formula; space group; system; theory; remark; calculated band gap [eV]
Gd2Ti1.75Sn0.25O7; Fd-3m; random alloy; HSE06 hybrid DFT; -; 4.6
CuAlₓIn₁₋ₓS₂ (x = 0.75); I-42d, tetragonal; randomly mixed alloy; HSE06 hybrid DFT; -; 2.4
BN0.625P0.375; P63/mmc; random alloy; HSE06 hybrid DFT; The cell didn't keep the structure that is given, since its atoms moved up to 1.5 Å from their sites, the atoms of one kind of site moved 0.48 Å together and it was strained by 20%, so its values are those of a distorted form; 2.9
InₓMo₁₋ₓP (x = 0.875); F-43m, cubic; randomly mixed alloy; HSE06 hybrid DFT; -; 0.5
AgInₓGa₁₋ₓTe₂ (x = 0.65); I-42d, tetragonal; randomly mixed alloy; HSE06 hybrid DFT; -; 1.1
Sr-Pd compound Sr₃Pd; Cmcm, orthorhombic; -; r2SCAN+rVV10; -; 0.0
VₓGe₁₋ₓO₂ (x = 0.75); Pmma, orthorhombic; randomly mixed alloy; HSE06 hybrid DFT; -; 1.8
europium bromide (Eu₂Br₅); P2₁/m, monoclinic; -; r2SCAN+rVV10; -; 0.0
TlP2; P21/c; -; r2SCAN+rVV10; -; 0.2
VₓTi₁₋ₓO₂ (x = 0.1); Pnma, orthorhombic; randomly mixed alloy; HSE06 hybrid DFT; -; 2.9
yttrium iron oxide (Y₂Fe₂O₇); Fd-3m, cubic; -; r2SCAN meta-GGA; -; 0.0
iridium selenide (Ir₃Se₈); R-3, rhombohedral; -; r2SCAN meta-GGA; -; 0.0